transition-state theory on optB88-vdW//r2SCAN+rVV10 predicts that the reaction O-H* + HfCl4 → O-HfCl3* + HCl on Si₀.₅Ge₀.₅(100) surface with each dimer's Si bearing OH and its Ge bearing H, on alternate sides of the dimer row (A = 1.22 nm², P = 10 Pa) (remark: r2SCAN+rVV10 missed its lab check on sticking probabilities; one random arrangement of the alloy) has an Arrhenius parameter Ea for the rate constant from the adsorbed state at 250 °C of 0.56 eV, a log10 of the first-order rate constant for reaction of the adsorbed species, in s⁻¹, at 250 °C of 7.5, a base-10 logarithm of the reverse rate coefficient in s⁻¹ at 250 °C of 9.0 and a log10 of the reaction probability at 250 °C of 0.0.